Co2GaGe (P4/mmm) by r²SCAN -> average partial charge on cobalt by Bader partitioning -0.22 e, average partial charge on gallium by Bader partitioning 0.41 e, average partial charge on germanium by Bader partitioning 0.03 e
LiBiS2 (R-3m) by r²SCAN -> average partial charge on lithium by Bader partitioning 0.91 e, average partial charge on bismuth by Bader partitioning 1.37 e, average partial charge on sulfur by Bader partitioning -1.14 e
Ag3S2Br2 (C2/m) by r²SCAN -> average Bader volume per Ag atom 19.6 Å3, average Bader volume per S atom 21.5 Å3, average Bader volume per Br atom 29.1 Å3
Ca3Au4Ga7 (C2/m) by r²SCAN -> imaginary part of the interband dielectric function at 3 eV 9.4, imaginary part of the interband dielectric function at 5 eV 5.2
Ba2SrBi2 (P4/mbm) by r2SCAN+rVV10 -> Drude plasma frequency 0.62 eV, root mean square (RMS) electron velocity on the Fermi surface 3.03 ×10⁵ m/s, product of electrical resistivity ρ and carrier mean free path λ 407 ×10⁻¹⁶ Ω m², ħω_p,min 0.40 eV, largest principal plasma frequency 0.92 eV, ρλ along the most favorable axis 196 ×10⁻¹⁶ Ω m²
Rb3Ag2MgBr9 (P-3m1) by r2SCAN+rVV10 -> imaginary part of the interband dielectric function at 3 eV 0.04, imaginary part of the interband dielectric function at 5 eV 0.61
La2ScMgO (P4/mmm) by r²SCAN -> lanthanum 5d occupation number per atom 2.5, EF-referenced center of mass of the occupied La 5d partial DOS -1.23 eV, lanthanum 4f occupation number per atom 0.1, EF-referenced center of mass of the occupied La 4f partial DOS -1.33 eV, scandium 3d occupation number per atom 1.5, EF-referenced center of mass of the occupied Sc 3d partial DOS -1.99 eV
LiAlP2Se6 (C2) by r2SCAN+rVV10 shifted to the HSE06 gap -> static index of refraction (electronic only) 2.64, electronic part of the relative permittivity (εel) 6.96, refractive index at 589 nm 2.84, long-wavelength birefringence 0.463, double refraction for 589 nm light 0.590, reciprocal dispersive power 10